Simulation summary

1. the gas-phase reaction AlCl2(StBu) → AlCl2(SH) + Me2C=CH2: PBE0-D3(BJ) (remark: not checked against measurements) reaction enthalpy at 298 K 78.9 kJ/mol, reaction entropy ΔSr (298 K, 1 bar) 189 J/(mol K)
2. the gas-phase reaction NiF2 → NiF + F: RPBE//PBE0-D3(BJ) reaction enthalpy at 298 K 475.4 kJ/mol
3. the gas-phase reaction SiCl(CH3)3 + Si(CH3)(OSiH3)3 → Si(CH3)4 + SiCl(OSiH3)3, second reactant: a molecular model of a methyl; surface modeled: a low-k organosilicate: PW6B95-D3(BJ)//ωB97X-D3(BJ) (remark: not checked against measurements) enthalpy of reaction at 298 K 25.2 kJ/mol
4. gas-phase reaction GaI3 + H2O → GaI2(OH) + HI: r²SCAN-D4//PBE0-D3(BJ) (remark: not checked against measurements) reaction enthalpy at 298 K 64.7 kJ/mol
5. gas-phase reaction Al(N(CH3)2)2Cp → Al(N(CH3)2)Cp + N(CH3)2: CCSD(T)//PBE0-D3(BJ) (remark: not checked against measurements) reaction enthalpy at 298 K 357.2 kJ/mol
6. gas-phase reaction Nb(CH3)3Cl2 → Nb(CH3)Cl2 + C2H6: ωB97M-V//PBE0-D3(BJ) (remark: not checked against measurements) reaction enthalpy at 298 K 69.7 kJ/mol
7. gas-phase reaction WF6 + Si(OCH3)(OSiH3)3 → W(OSi(OSiH3)3)F5 + CH3F, second reactant: a molecular model of a methoxy group; surface modeled: silica: ωB97M-V//ωB97X-D3(BJ) (remark: not checked against measurements) enthalpy of reaction at 298 K -14.5 kJ/mol, Gibbs free energy change for the reaction at 100 °C and 1 bar -6.6 kJ/mol, Gibbs free energy change for the reaction at 200 °C and 1 bar -4.4 kJ/mol, Gibbs free energy change for the reaction at 300 °C and 1 bar -2.1 kJ/mol, Gibbs free energy change for the reaction at 400 °C and 1 bar 0.1 kJ/mol
8. gas-phase reaction Ni(dmap)2 + H2 → NiH(dmap) + Hdmap, dmap: 1-dimethylamino-2-propoxo: ωB97M(2)//PBE0-D3(BJ) (remark: not checked against measurements; far from the other functionals; a ground state's spin is unsure) reaction enthalpy at 298 K 215.9 kJ/mol
9. gas-phase reaction Ru(allyl)2(cod) + NH3 → Ru(allyl)(NH2)(cod) + propene, cod: 1,5-cyclooctadiene: CCSD(T)//PBE0-D3(BJ) (remark: not checked against measurements) reaction enthalpy at 298 K 95.4 kJ/mol
10. oxidative addition reaction RhH(CO)3 + HCl → RhH2Cl(CO)3 in the gas phase: PW6B95-D3(BJ)//ωB97X-D3(BJ) (remark: the same calculation in ωB97M-V missed its lab check on transition metals' reaction enthalpies) enthalpy of reaction at 298 K -20.1 kJ/mol
11. the gas-phase reaction SiCl3(NHEt) → SiHCl3 + HN=CHMe: ωB97M-V//PBE0-D3(BJ) (remark: not checked against measurements) reaction enthalpy at 298 K 165.6 kJ/mol, free energy change ΔG for the reaction at 298 K, 1 bar 119 kJ/mol, free energy change ΔG for the reaction at 500 K, 1 bar 85 kJ/mol, free energy change ΔG for the reaction at 700 K, 1 bar 52 kJ/mol
12. the gas-phase ligand exchange SiH2Cl2 + Al(N(CH3)2)3 → SiHCl2N(CH3)2 + AlH(N(CH3)2)2: PBE0-D3(BJ)//ωB97X-D3(BJ) (remark: not checked against measurements) enthalpy of reaction at 298 K -2.4 kJ/mol
13. gas-phase reaction HfCp2Me2 + H2O → HfCpMe2(OH) + CpH: ωB97M-V//PBE0-D3(BJ) (remark: not checked against measurements) reaction enthalpy at 298 K 23.9 kJ/mol, free energy change ΔG for the reaction at 298 K, 1 bar 7 kJ/mol, free energy change ΔG for the reaction at 500 K, 1 bar -5 kJ/mol, free energy change ΔG for the reaction at 700 K, 1 bar -16 kJ/mol
14. the gas-phase reaction MoF6 + cyclo[NHSiH2NHSiH2] → Mo(NHSiH2NHSiH2F)F5, second reactant: a molecular model of a silazane ring of two Si; surface modeled: silicon nitride: r²SCAN-D4//ωB97X-D3(BJ) (remark: not checked against measurements; a structure keeps a stray imaginary mode) enthalpy of reaction at 298 K -151.0 kJ/mol
15. the gas-phase reaction Al(EtCp)(CH3)2 → Al(CH3)3 + cyclo[C(CH2)CHCHCHCH]: PBE0-D3(BJ) (remark: not checked against measurements) reaction enthalpy at 298 K 166.9 kJ/mol, reaction entropy ΔS at T = 298 K and p = 1 bar 184 J/(mol K)
16. the gas-phase reaction cyclo[CH(CH3)CH2CH2CH2CH2] → cyclo[CH(CH3)CH2CH2CHCH] + H2: CCSD(T)//PBE0-D3(BJ) (remark: not checked against measurements) reaction enthalpy at 298 K 113.2 kJ/mol
17. gas-phase reaction Si(CH3)3(OCH(CH2N(CH3)2)(CH3)) → Si(CH3)3(OCH(CH2NCH3)(CH3)) + CH3: r²SCAN+rVV10//PBE0-D3(BJ) (remark: not checked against measurements) reaction enthalpy at 298 K 286.7 kJ/mol
18. the gas-phase reaction Al(C2H5)2(CH3O) → Al(C2H5)(CH3O)(CH2) + CH3: PBE0-D3(BJ) (remark: not checked against measurements) reaction enthalpy at 298 K 338.7 kJ/mol, reaction entropy ΔS at T = 298 K and p = 1 bar 164 J/(mol K)
19. vapor-phase conversion of MoOCl4 and Al(C2H5)3 into MoO(C2H5)Cl3 and Al(C2H5)2Cl by exchange of ligands: r²SCAN-D4//ωB97X-D3(BJ) (remark: not checked against measurements) enthalpy of reaction at 298 K -95.3 kJ/mol
20. gas-phase reaction Si(OCH3)3(CH2CH2CH3) + Si(O)(OSiH3)3 → Si(OCH3)3(CHCH2CH3) + Si(OH)(OSiH3)3, second reactant: a molecular model of a non-bridging oxygen, which is an Si-O radical; surface modeled: silica: PW6B95-D3(BJ)//ωB97X-D3(BJ) (remark: not checked against measurements) enthalpy of reaction at 298 K -98.0 kJ/mol
21. vapor-phase conversion of NbF5 to Nb(N(CH3)2)F4 by protonolysis with HN(CH3)2 (byproduct HF): CCSD(T)//ωB97X-D3(BJ) (remark: the same calculation in ωB97M-V missed its lab check on transition metals' reaction enthalpies) enthalpy of reaction at 298 K 28.6 kJ/mol
22. gas-phase silylation Co(tmeda)Cl2 + SiH4 → Co(tmeda)(SiH3)Cl + HCl, tmeda: tetramethylethylenediamine: PW6B95-D3(BJ)//ωB97X-D3(BJ) (remark: not checked against measurements) enthalpy of reaction at 298 K 149.6 kJ/mol
23. gas-phase reaction BMe2(NHtBu) → BMe2(NH2) + Me2C=CH2: r²SCAN-D4//PBE0-D3(BJ) (remark: not checked against measurements) reaction enthalpy at 298 K 54.0 kJ/mol
24. gas-phase reaction Hhfac → hfac + H, Hhfac: hexafluoroacetylacetone (enol), hfac: hexafluoroacetylacetonate: ωB97M(2)//PBE0-D3(BJ) (remark: not checked against measurements) reaction enthalpy at 298 K 416.9 kJ/mol
25. the gas-phase reaction AlH2(CH3CH(CH3)O) → AlH2(CH3CHO) + CH3: ωB97M-V//PBE0-D3(BJ) (remark: not checked against measurements) reaction enthalpy at 298 K 357.5 kJ/mol
26. the gas-phase reaction Zr(tBu)(NMe2)3 → ZrH(NMe2)3 + Me2C=CH2: PBE0-D3(BJ) (remark: not checked against measurements) reaction enthalpy at 298 K 98.4 kJ/mol, reaction entropy ΔSr (298 K, 1 bar) 179 J/(mol K)
27. the gas-phase reaction Al(C2H5)2(dmap) → Al(dmap) + CH3CH2CH2CH3, dmap: 1-dimethylamino-2-propoxide: r²SCAN+rVV10//PBE0-D3(BJ) (remark: not checked against measurements) reaction enthalpy at 298 K 145.3 kJ/mol
28. the gas-phase protolysis MoO2F2 + HI → MoO2FI + HF: CCSD(T)//ωB97X-D3(BJ) (remark: the same calculation in ωB97M-V missed its lab check on transition metals' reaction enthalpies) enthalpy of reaction at 298 K -12.0 kJ/mol
29. the gas-phase ligand exchange Pt(CH3)2(cod) + AlCl3 → Pt(CH3)(cod)Cl + Al(CH3)Cl2, cod: 1,5-cyclooctadiene: PW6B95-D3(BJ)//ωB97X-D3(BJ) (remark: not checked against measurements) enthalpy of reaction at 298 K 12.8 kJ/mol
30. gas-phase silylation Ni(CH2CHCH2)Cp + SiH2Cl2 → Ni(SiHCl2)Cp + CH3CHCH2: ωB97M-V//ωB97X-D3(BJ) (remark: not checked against measurements; a ground state's spin is unsure) enthalpy of reaction at 298 K 39.5 kJ/mol, Gibbs free energy change for the reaction at 100 °C and 1 bar 30.7 kJ/mol, Gibbs free energy change for the reaction at 200 °C and 1 bar 28.8 kJ/mol, Gibbs free energy change for the reaction at 300 °C and 1 bar 27.0 kJ/mol, Gibbs free energy change for the reaction at 400 °C and 1 bar 25.3 kJ/mol
31. gas-phase reaction WO2I2 → WO2I + I: ωB97M-V//PBE0-D3(BJ) (remark: not checked against measurements) reaction enthalpy at 298 K 289.0 kJ/mol
32. gas-phase reaction SiF3N(CH3)2 → CH3NCH2 + SiHF3: CCSD(T)//PBE0-D3(BJ) (remark: not checked against measurements) reaction enthalpy at 298 K 164.2 kJ/mol